monoclinic VNi3P3 in C2/m, monoclinic / r2SCAN+rVV10 / E_f -0.53 eV/atom
Mn3Fe in R-3m / r²SCAN / E_f 0.13 eV/atom
trigonal BiPtTiO6 in P312, trigonal / r2SCAN+rVV10 / E_f -1.54 eV/atom
Ag2TiSnO6 in Pmmn / r2SCAN+rVV10 / E_f -1.62 eV/atom